Q: What does r2SCAN give for the strontium copper ruthenium oxide Sr4CuRu3O12 (space group Im-3m, no. 229)?
A: The total magnetic moment per atom is 0.00 Bohr magnetons per atom.

Q: What does r2SCAN give for the cadmium palladium fluoride CdPd2F6 (space group P-1, no. 2)?
A: The total magnetic moment per atom is 0.00 Bohr magnetons per atom.

Task: estimate the r²SCAN+rVV10 result for the rubidium silver cerium chloride RbAg2CeCl8 (space group P-1, no. 2).
Answer: total magnetic moment per atom 0.00 Bohr magnetons per atom

Q: What does r2SCAN give for the nickel aluminum germanide Ni6AlGe (space group P4/mmm, no. 123)?
A: The total magnetic moment per atom is 0.00 Bohr magnetons per atom.

Task: estimate the r²SCAN+U result for CoFeF6 (space group P-1).
Answer: total magnetic moment per atom 0.12 Bohr magnetons per atom

Q: What does r²SCAN+U give for the lithium indium vanadium chloride LiInVCl6 (space group P-31c, no. 163)?
A: The total magnetic moment per atom is 0.00 Bohr magnetons per atom.

Q: What does r²SCAN+rVV10 give for the lanthanum aluminum telluride La6AlTe2 (space group P-62m, no. 189)?
A: The total magnetic moment per atom is 0.16 Bohr magnetons per atom.

Q: What does r2SCAN give for K4IO6 (space group R-3c, no. 167)?
A: The total magnetic moment per atom is 0.09 Bohr magnetons per atom.

Task: estimate the r2SCAN result for Sc3Ti3In2 intermetallic (space group Pm, no. 6).
Answer: total magnetic moment per atom 0.85 Bohr magnetons per atom

Q: What does r2SCAN give for the rubidium mercury fluoride Rb6Hg3F14 (space group P3, no. 143)?
A: The total magnetic moment per atom is 0.09 Bohr magnetons per atom.

Q: What does r²SCAN+rVV10 give for the sodium cerium copper chloride NaCeCuCl6 (space group C2/c, no. 15)?
A: The total magnetic moment per atom is 0.00 Bohr magnetons per atom.

Task: estimate the r²SCAN+rVV10 result for Cd(O2)Cl2 (space group C2/m).
Answer: total magnetic moment per atom 0.00 Bohr magnetons per atom

Task: estimate the r2SCAN result for the bismuth protactinium molybdenum oxide BiPaMoO6 (space group P-31c, no. 163).
Answer: total magnetic moment per atom 0.00 Bohr magnetons per atom

Task: estimate the r2SCAN result for the barium zinc germanide Ba2Zn2Ge (space group C2/m, no. 12).
Answer: total magnetic moment per atom 0.04 Bohr magnetons per atom

Task: estimate the r²SCAN+U result for the yttrium vanadium oxide Y2VO5 (space group C2/c, no. 15).
Answer: total magnetic moment per atom 0.12 Bohr magnetons per atom

Task: estimate the r²SCAN+U result for LaMo3(BO3)4 (space group R32, no. 155).
Answer: total magnetic moment per atom 0.00 Bohr magnetons per atom